Simulation summary

compound	symmetry	system	method	γ_surf [J m⁻²]
ZnI2	#72	(100) slab	r2SCAN+rVV10	0.12